DFT results

Q: What does r2SCAN with HSE06 band edges give for interstitial Ti in Al7BN8 (Cm) (an ordered alloy) (remark: a lower state may be missing; the guest may have taken a host atom's site; a charge may not be stable)?
A: The zero-phonon line for hole capture in charge state +1 is 3.18 eV, the Franck–Condon shift for hole capture at charge +1 is 0.72 eV, the mean phonon energy of the q → q + 1 hole-capture transition with q = +1 is 85 meV, the Huang–Rhys factor S (lower bound, hole capture, q = +1) is 8.5, the classical barrier for nonradiative hole capture in charge state +1 is 2.10 eV and the PL FWHM (300 K, hole capture, initial charge +1) is 0.60 eV.